We ran r2SCAN+rVV10 on Cu4Na3Se4 [P2/m] and found that its spectral width of the transparent region above the lowest plasmon frequency is 0.00 eV, its width of the photon-energy interval showing hyperbolic behaviour is 1.19 eV, its CIE 1976 a,b chroma is 2, its CIELAB L* is 52, its a* value is 0.00 and its colour coordinate b* is -2.
When BaLi2SiSe4 [I-42m] is calculated with r2SCAN+rVV10, the m*_DOS,e is 0.40 m_e, the minimum directional electron effective mass is 0.35 m_e, the maximum directional electron effective mass is 0.44 m_e, the energy of the next band above the CBM at the same k-point, relative to the CBM is 1.83 eV, the valence-band DOS effective mass is 0.76 m_e and the hole effective mass in the lightest direction is 0.70 m_e.
We ran r²SCAN on SnCaP2Se6 [P21] and found that its ρ is 4.45 g/cc, its E_hull (compound itself excluded from the hull) is 12 meV per atom and its cohesive energy of the solid is 3.39 eV/atom.
When Li3SbS4 [Pmn21] is calculated with GW (G0W0@r2SCAN), the calculated energy gap is 4.2 eV.
We ran r²SCAN on TaTiNdO6 [Pna21] and found that its E_f is -3.5 eV/atom.
We ran r²SCAN on Y2CCl [R-3m] and found that its ρ is 4.81 g/cc, its E_hull (compound itself excluded from the hull) is 1 meV per atom, its cohesive energy of the solid is 5.62 eV/atom and its DOS at the Fermi level is 0.37 per eV per atom.
When WBiLaO6 [Pc] is calculated with r²SCAN, the E_f is -2.5 eV/atom.
When spinel Rh2MgO4 (temperature: 300) is calculated with Boltzmann equation in PET-MAD, on a structure that the potential relaxed and DFT didn't, the average phonon thermal conductivity at 300 K from Boltzmann transport with an ML potential is 51.42 W/m·K, the highest principal lattice thermal conductivity at 300 K from the Peierls–Boltzmann equation with a machine-learned force field is 51.42 W/m·K, the MLIP-BTE phonon thermal conductivity at 300 K, minimised over all directions is 51.42 W/m·K, the κL,max/κL,min at 300 K (MLIP, BTE) is 1.00, the average lattice thermal conductivity without isotope scattering at 300 K from the Boltzmann transport equation with a machine-learned interatomic potential is 51.68 W/m·K and the average fractional linewidth Γ/ω at T = 300 K from the phonon BTE with an ML potential is 0.5 %.